transition-state theory on r²SCAN+rVV10 predicts that RuO4 adsorbed on a full inhibitor layer of thiophene (bound by thiophene → C4H4S*; 2.5 per nm²) on bare ruthenium(0001) (1.57 nm² surface unit cell, gas-phase pressure of 10 Pa) (remark: not checked against measurements; with estimated vibrations) has a log10(θ) at adsorption-desorption equilibrium for the intact molecule, 250 °C, reactions ignored of 0.0. r²SCAN + SOC + Boltzmann transport with a constant mean free path gives NaMo6Se8 [R-3, rhombohedral] (geometry optimized at the r²SCAN level) (remark: not checked against measurements) a Δρ⊥/ρ0 (orbital, averaged over three axes, Bλ = 100 T·nm) of 1.1 %, a Δρ⊥/ρ0 (orbital, averaged over three axes, Bλ = 1000 T·nm) of 32 %, a longitudinal orbital magnetoresistance Δρ/ρ at Bℓ = 100 T nm, averaged over three axes of 0.65 % and a longitudinal orbital magnetoresistance Δρ/ρ at Bℓ = 1000 T nm, averaged over three axes of 18 %. DFT (PBEsol) predicts that S substituting for Ti at the coincidence interface of C54 TiSi2(001) with Ta-terminated WC-type TaN(0001) (one solute per 1.38 nm² of interface, 7:19 surface-cell match, rotation angle 4.2°, TaN under -1.2% and -1.8% in-plane strain, a shortest, c longest) (remark: the same calculation in r2SCAN missed its lab check; an idealized interface, with no sites tried inside the TaN; the conductor would break within itself first) has a change in Griffith work of interfacial separation per solute atom (Rice-Wang, negative if embrittling), solute on the TiSi2 fracture surface of -2.18 eV. DLPNO-CCSD(T)/CBS//B3LYP-D4 plus ωB97M-V/SMD solvation gives HF2⁻-mediated Si–N bond breaking in the Si(OH)3-NHSiH3 cluster model of silicon nitride in water (plus 3 explicit H2O, etchant conc. 1 M, proceeding associatively) (remark: this method missed its lab check) a free energy of the product complex with respect to the isolated reactants at 25 °C of -35.9 kJ/mol. rev-vdW-DF2 predicts that the surface reaction CH3CH2CH(a) → CH3CH2C(a) + H(a) on the Si termination of TiSi(210) (unit cell axes b < c < a) has a carbon-hydrogen distance in the activated complex (bond being broken) of 1.65 Å, a modulus of the imaginary harmonic frequency of the transition structure on a rigid slab of 1009 cm^-1, a net Bader charge of the adsorbate at the transition state of -1.38 e and a zero-point vibrational energy correction to the forward reaction barrier of -0.15 eV. PBE0-D3(BJ) on r²SCAN+rVV10 geometries gives one Kr atom in AlN (amorphous) (most stable location in one simulation box, center-to-nearest-atom distance in undisturbed glass: 2.5 Å, shortest contact: Kr···Al 2.61 Å) (remark: not checked against measurements; a learned potential made the glass) a dissolution energy (referenced to the free gas, negative if favorable) of 2.15 eV. r²SCAN+rVV10//rev-vdW-DF2 predicts that HCl* + O* → OH* + Cl* on Ir(111) (remark: the same calculation in rev-vdW-DF2 missed its lab check) has a ΔE‡ from the separately adsorbed reactants of 0.05 eV. HSE06//r²SCAN+rVV10 gives the removal of one surface atom as C(g) on bare diamond(100), with symmetric dimers (2×1) (surface area of 1.01 nm² per cell) (remark: not checked against measurements; an upper bound; r2SCAN+rVV10's magnetism here may be an artefact) an E_rem, lowest value among the sites found, any ligands sourced from the surface of 10.34 eV. r²SCAN on r²SCAN+rVV10 geometries predicts that an F atom (bonded to C of the surface; accepting an H bond from O) of reacted F2 (split into F (on Si) and CH3F (with CH3 from the slab, with no bond to the surface)) on (101) surface of α-cristobalite SiO2 bearing 2.4 trimethylsiloxy and 2.4 OH groups per square nanometer (adsorption density 0.61 nm⁻²) (remark: one of several forms of this termination; other products may be lower) has a Bader effective charge of fluorine in the ground state of -0.69 e, a final-state partial charge on F from Bader analysis, including the charge of the core hole of 0.05 e and a screening electrons gained by the adsorbate with the core hole (Bader count, which overstates charge transfer) of 0.27. scalar-relativistic r²SCAN gives a neutral I atom interacting with a neutral Ir atom in vacuum (minimum-energy electronic state among those found) an energy difference ΔE between the second-lowest and lowest electronic configurations found at a separation of 1.6 Å of 0.94 eV, an energy difference ΔE between the second-lowest and lowest electronic configurations found at a separation of 1.8 Å of 0.79 eV, an energy difference ΔE between the second-lowest and lowest electronic configurations found at a separation of 2 Å of 0.24 eV and an energy difference ΔE between the second-lowest and lowest electronic configurations found at a separation of 2.2 Å of 0.07 eV. DFT (PBEsol) gives Fe on Al's site in NiAl [Pm-3m] an on-site magnetic moment of the Fe point defect, component along the net moment of the supercell of 2.64 μ_B. ωB97M-V//ωB97X-D3(BJ) predicts that the gas-phase release of a singly charged chlorine cation from RuOCl3⁺ to form RuOCl2 (remark: not checked against measurements; a ground state's spin is unsure) has a dissociation energy D_0 of 5.13 eV.